DFT results

1. a-C:H with 36 at.% H (modeled as C$_{96}$H$_{54}$), one HCl molecule, one simulation cell's bottleneck, ring of 25 C atoms, centered 1.47 Å from the closest atom of the pristine glass, closest contact H···H = 1.94 Å: transition-state theory on r²SCAN+rVV10 (remark: not checked against measurements; the glass is a bond-switching model; for the intact gas, which may also react with the glass; uncertain by an order of magnitude or more; a real film may be far more permeable) log10 permeability coefficient (mol m⁻¹ s⁻¹ Pa⁻¹) for that cell at 200 °C, dilute gas -39.3, log10 permeability coefficient (mol m⁻¹ s⁻¹ Pa⁻¹) for that cell at 400 °C, dilute gas -32.1